Q: What does r2SCAN+SOC give for Au$_{2}$Hf$_{2}$PdPt$_{3}$ [C222] (remark: doubtful: it includes the strain energy of another functional's geometry)?
A: The excess enthalpy over a mechanical mixture of I4/mmm HfPd$_{2}$Au and I4/mmm HfPt$_{2}$Au is -9.086 meV/atom.